Q: What does transition-state theory on rev-vdW-DF2//r²SCAN+rVV10 give for the reaction O-H* + MoF6 → O-MoF5* + HF at a full inhibitor layer of bis(dimethylamino)dimethylsilane (bound by SiMe2(NMe2)2 + H* → SiC4H12N* + C2H7N; 2.1 per nm²), less one molecule per cell, on amorphous SiO2 with 4.1 OH per nm² (1.45 nm² cell, gas at 10 Pa) (remark: not checked against measurements; its electronic state is in doubt; one patch of a glass that a learned potential made; the reference layer relaxed to a lower form; the slab has a lower form; with estimated vibrations)?
A: The log10 of the net turnover frequency in s⁻¹ at 250 °C, neglecting competing reactions is -6.4, the log10 of the net turnover frequency in s⁻¹ at 400 °C, neglecting competing reactions is -4.9 and the log10 of the net turnover frequency in s⁻¹ at 550 °C, neglecting competing reactions is -3.9.